DFT results

1. La5RuSe4 in I4/m, (110) surface, 13.4 Å film: rMS-RPBEl DOS near EF (about ±0.2 eV) 0.594 states/eV per atom
2. Al₈Au in #139: GGA-PBEsol DOS near EF (about ±0.2 eV) 0.335 states/eV per atom
3. Y6UO12 in R-3, neutral Li interstitial, 38-atom cell: GGA-PBEsol maximum displacement of a host atom from its unrelaxed position 0.146 Å
4. Pd₂Si in #225, gallium atom occupying a silicon lattice site, 1/8 substitution: HSE06 hybrid DFT (remark: doubtful: it includes the strain energy of another functional's geometry) substitutional energy -0.11 eV
5. AuScBaSe₃ in #63, strontium atom occupying a barium lattice site, 1/6 substitution: HSE06 hybrid DFT computed widest DOS gap near the Fermi level EF 1.623 eV, computed occupied-unoccupied gap 1.623 eV
6. Pt4Pd5Zn in Pmmm: r2SCAN meta-GGA volume 14.9 Å³ per atom
7. ordered BaLaSi₀.₅Ge₁.₅ in #8: HSE06 hybrid DFT computed E_gap 0.00 eV
8. Pt₄VS₃Se₇ in #8, isolated sheet, 2 ML: HSE06+D3(BJ) (remark: doubtful: this k-mesh is coarse for a metal) IP 5.50 eV
9. AgLiCl₂ in #122, neutral lithium monovacancy, 32 atoms per supercell: r2SCAN+D3(BJ) computed widest DOS gap near the Fermi level EF 3.118 eV, computed occupied-unoccupied gap 0.000 eV
10. Pb₆S₅Se in #164, iodine atom occupying a sulfur lattice site (site 2 of 3), 1/15 substitution: SevenNet-0 (machine-learned potential) substitutional energy -0.05 eV
11. TaNb2P3 in Cm, neutral Nb vacancy (site 4 of 4), 48-atom cell, from the pure elements: r2SCAN+D3(BJ) E_form 5.04 eV
12. Mo₂WGe₃Si₃ in #8, niobium atom occupying a molybdenum lattice site (next to 6 Ge and 4 Si), 1/6 substitution: GGA-PBEsol DOS near EF (about ±0.4 eV) 0.231 states/eV per atom
13. Ti2Ag3 in P4/nmm, (100) surface, 10.0 Å film: GGA-PBEsol net magnetization 0.14 μ_B/atom
14. Ge3SeTe2 in P3m1, (11-20) surface, 8.2 Å film: LAK EA 3.98 eV
15. K2CuNbS4 in Fddd, Pb substituting for Cu, 1 in 4: r2SCAN meta-GGA substitutional energy 1.86 eV
16. GaBAl₃N₅ in #8: r2SCAN meta-GGA ΔHf -1.24 eV atom⁻¹
17. CrSCl in #59: PBEsol+SOC net magnetization 1.00 μ_B/atom
18. TaHf₂Mg₃N₆ (100) in #12, 19.9 Å thick: v2-sregTM work function φ 2.26 eV
19. SnAlO₃ in #162: HSE06 hybrid DFT a-axis lattice constant 4.963 Å, lattice constant c 6.440 Å, density ρ 4.681 g cm⁻³, average nearest-neighbor distance 1.911 Å, shortest interatomic contact 1.897 Å
20. Ni₆ZrSi₄ in #187: GGA-PBEsol B0 206 GPa
21. GaPt₆Ta in #123, neutral platinum monovacancy (next to 4 Ga and 8 Pt), 32-atom supercell, referenced to the pure elements: GGA-PBEsol E_form 1.34 eV
22. NiHfP in #194: DFT-LDA DOS near EF (about ±0.2 eV) 0.533 states/eV per atom
23. InZrTe (100) in #139, 6.0 Å thick: r2SCAN+SOC work function φ 4.17 eV
24. ordered In₃Se₁.₅S₂.₅ in #160, nitrogen atom occupying a sulfur lattice site (site 1 of 3), 1/10 substitution: r2SCAN meta-GGA a-axis lattice constant 7.767 Å, lattice constant c 19.79 Å, doped-site bond distance d_avg, averaged over the 4 nearest neighbours 2.255 Å, change in average atomic volume -3.449 %
25. Ga₂Cs₄H₈ClF in #139: vdW-DF3-opt1 computed E_gap 0.74 eV
26. Ca2Mn2P2N in C2/m: MACE-MPA-0 (machine-learned potential) ΔHf -0.95 eV atom⁻¹
27. Ir₃Cr (111) in #221, 6.5 Å thick: r2SCAN+SOC DOS near EF (about ±0.2 eV) 1.064 states/eV per atom, highest spin magnetic moment among all atomic sites 3.029 Bohr magnetons, largest single-atom μ_orb (magnitude) 0.090 Bohr magnetons
28. Sc₆P₂As₃Sb in #2, silicon atom occupying an arsenic lattice site (site 1 of 2), 1/9 substitution: r2SCAN meta-GGA substitutional energy 2.30 eV
29. ordered In₀.₅Ga₀.₅Bi in #12: SevenNet-0 (machine-learned potential) VRH shear modulus G 6.85 GPa, Hill Young's modulus EH 19.27 GPa, Voigt-Reuss-Hill Poisson ratio ν_VRH 0.406, aggregate compressional wave velocity VP 2.249 km s⁻¹, transverse sound velocity vt of the polycrystalline aggregate 0.895 km s⁻¹, Debye temperature derived from elastic moduli 98.00 K
30. 2H-CuYO₂, iridium atom occupying a copper lattice site, 25% Ir-doped: r2SCAN meta-GGA a-axis lattice constant 3.514 Å, lattice constant c 11.48 Å, doped-site bond distance d_avg, averaged over the 2 nearest neighbours 1.966 Å, change in average atomic volume 0.237 %
31. MgGePAs in I212121: HSE06 hybrid DFT (remark: doubtful) electron effective mass m* 0.27 m_0
32. ordered CdSe₀.₂₅Te₀.₇₅ in #7, neutral cadmium-on-tellurium antisite defect (site 3 of 3), 32 atoms per supercell: GGA-PBEsol computed occupied-unoccupied gap 0.083 eV